Computed values

| Formula | Space group | System | Method | Result |
|---|---|---|---|---|
| Al4ScYN6 | Pm | uniaxially strained by +1.2% along [001] | PBEsol | d_max from Al to its first coordination shell 2.220 Å; mean transverse normal strain -0.182 % |
| CrGaSe3 | P21/m | spins ferromagnetic | r²SCAN+rVV10 | magnetic moment per atom 0.6 Bohr magnetons per atom |
| Ni11Ir | P-62m | - | SevenNet-l3i5 (machine-learned potential) | elastic stiffness coefficient c44 67.45 GPa; Poisson's ratio ν_H in the Hill approximation 0.346; polycrystalline longitudinal elastic wave velocity v_l 5.769 km/s; polycrystalline shear wave velocity 2.796 km/s; elastic-constant Debye temperature T_D 418.6 K |
| HP3-silicon disulfide | - | at a pressure of 1.5 GPa | DD-PBE0 | calculated minimum vertical band gap 4.506 eV |